Within ωB97X-D3(BJ), the ligand-exchange pathway from NbHF4 + BH3 to NbH2F3 + BH2F in the gas phase is found to have a Nb-F distance (reacting bond in the first reactant) of 1.86 Å, a Nb-F Mayer bond order (reacting bond in the first reactant) of 0.95, a Hirshfeld charge on the Nb in the first reactant of 1.05 e, a B-H distance (reacting bond in the second reactant) of 1.20 Å, a B-H Mayer bond order (reacting bond in the second reactant) of 0.98 and a Hirshfeld charge on the B in the second reactant of 0.18 e.